crystal; system; functional; remark; result
reaction NHNH* → 2 NH* on N-terminated ε-TaN(10-11); -; rev-vdW-DF2; -; "d(N–N) at the saddle point for the bond being cleaved 2.00 Å; absolute value of the transition-state imaginary frequency, frozen slab 441 1/cm; net Bader charge of the adsorbate at the transition state -1.41 e; ZPVE correction to the forward barrier height -0.12 eV"
gas-phase dissociative electron attachment e⁻ + ZnMe(NiPr2) → Zn(NiPr2)⁻ + CH3; -; PBE0-D3(BJ)//ωB97X-D3(BJ); not checked against measurements; minimum energy thermochemically required for the reaction at 0 K 1.96 eV
amorphous SiO2 surface bearing 4.1 OH groups per nm²; "reaction O-H* + O-GaEt2* → (O)2GaEt* + C2H6 (later ligand exchange; following O-H* + GaEt3 → O-GaEt2* + C2H6; the grafted Ga is bonded to one O and one OH of the surface), 1.45 nm² cell"; r2SCAN+rVV10; one patch of a glass that a learned potential made; "transition-state interatomic distance of the H–C bond made in the reaction 1.47 Å; TS bond length of the O–H bond that is cleaved 1.20 Å; TS bond length of the Ga–C bond that is cleaved 2.13 Å; lower bound on ν_imag at the transition state 1204 1/cm"
HCN adsorbed on Cu(111); -; RPBE//rev-vdW-DF2; the same calculation in rev-vdW-DF2 missed its lab check; "adsorbate binding energy (negative = attractive) 0.10 eV; ΔE_form with CH4, NH3 and H2 gases as the energy reference 3.30 eV"